DFT results

TeSe2 (#12), 2D sheet, layer number N = 1
functional: r2SCAN+D3(BJ)
mean nearest-neighbour (NN) spacing: 2.515 angstrom
z_max − z_min of the atomic positions: 1.804 angstrom
lattice parameter a: 3.930 angstrom
b-axis lattice constant: 5.150 angstrom

FeCo5 (P4/mmm), (101) surface, 14.3 Å film
functional: DFT-r2SCAN
mean nearest-neighbour (NN) spacing: 2.411 angstrom
distance between the top and bottom atomic planes of the slab: 13.41 angstrom
shortest interatomic distance: 2.262 angstrom

lanthanum diselenide (LaSe2) (#14), (001) surface, 12.6 Å slab
functional: DFT-r2SCAN
mean nearest-neighbour (NN) spacing: 2.764 angstrom
distance between the top and bottom atomic planes of the slab: 10.96 angstrom
shortest interatomic distance: 2.463 angstrom

Pd5Ni7, (100)-oriented slab, ~12 Å thick ({10-12} of the parent hexagonal lattice), outermost Pd replaced by Ge
functional: DFT-PBEsol
mean nearest-neighbour (NN) spacing: 2.465 angstrom
z_max − z_min of the atomic positions: 10.14 angstrom
distance from a substituted site to the nearest host atom in the film: 2.382 angstrom

La2PtPd(11-20) (#166), 6.3 Å slab
functional: DFT-r2SCAN
mean nearest-neighbour (NN) spacing: 2.925 angstrom
distance between the top and bottom atomic planes of the slab: 4.178 angstrom
shortest interatomic distance: 2.888 angstrom

Fe2Ge, (110)-oriented slab, roughly 11 Å in thickness, outermost Fe sites occupied by Mn
functional: DFT-PBEsol
mean nearest-neighbour (NN) spacing: 2.437 angstrom
z_max − z_min of the atomic positions: 9.128 angstrom
distance from a substituted site to the nearest host atom in the film: 2.394 angstrom

Sc6NiGa5(010) (#65), 6.9 Å slab
functional: DFT-r2SCAN
mean nearest-neighbour (NN) spacing: 2.832 angstrom
distance between the top and bottom atomic planes of the slab: 5.031 angstrom
shortest interatomic distance: 2.796 angstrom

AuAg4In(11-20) (#156), 8.9 Å slab
functional: DFT-r2SCAN
mean nearest-neighbour (NN) spacing: 2.815 angstrom
distance between the top and bottom atomic planes of the slab: 8.466 angstrom
shortest interatomic distance: 2.772 angstrom

Ag3SeF2(010) (#71), 5.2 Å slab
functional: DFT-r2SCAN
mean nearest-neighbour (NN) spacing: 2.436 angstrom
distance between the top and bottom atomic planes of the slab: 3.655 angstrom
shortest interatomic distance: 2.367 angstrom

Ni2GaP, (010)-oriented slab, ~8 Å thick, indexed on the ordered crystal's axes, outermost P replaced by Sb
functional: DFT-PBEsol
mean nearest-neighbour (NN) spacing: 2.271 angstrom
z_max − z_min of the atomic positions: 8.797 angstrom
distance from a substituted site to the nearest host atom in the film: 2.545 angstrom

CsVSe2(100) (#15), 10.5 Å slab
functional: DFT-r2SCAN
mean nearest-neighbour (NN) spacing: 2.704 angstrom
distance between the top and bottom atomic planes of the slab: 9.637 angstrom
shortest interatomic distance: 2.380 angstrom

TiCoGe, (10-10)-oriented slab, ~10 Å thick, indexed on the ordered crystal's axes, outermost Co replaced by Ni
functional: DFT-PBEsol
mean nearest-neighbour (NN) spacing: 2.395 angstrom
z_max − z_min of the atomic positions: 9.235 angstrom
distance from a substituted site to the nearest host atom in the film: 2.337 angstrom

Mn3Ga2Al2, (100) film, about 8 Å thick (on the ordered crystal's own axes), with In for the outermost Al
functional: DFT-PBEsol
mean nearest-neighbour (NN) spacing: 2.529 angstrom
z_max − z_min of the atomic positions: 7.101 angstrom
distance from a substituted site to the nearest host atom in the film: 2.714 angstrom

Ge2Te3(11-20) (#166), 8.1 Å slab
functional: DFT-PBEsol
mean nearest-neighbour (NN) spacing: 2.648 angstrom
distance between the top and bottom atomic planes of the slab: 7.001 angstrom
shortest interatomic distance: 2.591 angstrom

MgTiCuIn(110) (#99), 8.5 Å slab
functional: DFT-r2SCAN
mean nearest-neighbour (NN) spacing: 2.665 angstrom
distance between the top and bottom atomic planes of the slab: 6.896 angstrom
shortest interatomic distance: 2.517 angstrom

CoNiCu2 (P3m1), (11-20) surface, 6.2 Å film
functional: DFT-PBEsol
mean nearest-neighbour (NN) spacing: 2.385 angstrom
distance between the top and bottom atomic planes of the slab: 4.912 angstrom
shortest interatomic distance: 2.288 angstrom

LuAu3(100) (#59), 4.9 Å slab
functional: DFT-r2SCAN
mean nearest-neighbour (NN) spacing: 2.866 angstrom
distance between the top and bottom atomic planes of the slab: 3.161 angstrom
shortest interatomic distance: 2.826 angstrom

MgRuIrSn (F-43m), (110) surface, 8.9 Å film
functional: DFT-r2SCAN
mean nearest-neighbour (NN) spacing: 2.673 angstrom
distance between the top and bottom atomic planes of the slab: 6.956 angstrom
shortest interatomic distance: 2.612 angstrom

Fr2NaAlCl6(110) (#225), 7.3 Å slab
functional: DFT-HSE06
mean nearest-neighbour (NN) spacing: 2.613 angstrom
distance between the top and bottom atomic planes of the slab: 6.775 angstrom
shortest interatomic distance: 2.223 angstrom

TaMo3Se8 (#6), 2D sheet, 2L
functional: r2SCAN+rVV10
mean nearest-neighbour (NN) spacing: 2.534 angstrom
z_max − z_min of the atomic positions: 9.784 angstrom
avg. interlayer spacing: 6.422 angstrom

dicobalt carbide (Co2C) (#58), (110) surface, 6.1 Å slab
functional: DFT-PBEsol
mean nearest-neighbour (NN) spacing: 1.854 angstrom
distance between the top and bottom atomic planes of the slab: 5.143 angstrom
shortest interatomic distance: 1.821 angstrom

WIr2Al, (110)-oriented slab, roughly 10 Å in thickness, outermost Al sites occupied by Ni
functional: DFT-PBEsol
mean nearest-neighbour (NN) spacing: 2.567 angstrom
z_max − z_min of the atomic positions: 8.112 angstrom
distance from a substituted site to the nearest host atom in the film: 2.612 angstrom

NaO2Cl(001) (#15), 11.4 Å slab
functional: DFT-HSE06
mean nearest-neighbour (NN) spacing: 1.764 angstrom
distance between the top and bottom atomic planes of the slab: 9.523 angstrom
shortest interatomic distance: 1.555 angstrom

Ir2InGa (P4/mmm), (110) surface, 8.4 Å film
functional: DFT-r2SCAN
mean nearest-neighbour (NN) spacing: 2.614 angstrom
distance between the top and bottom atomic planes of the slab: 6.861 angstrom
shortest interatomic distance: 2.517 angstrom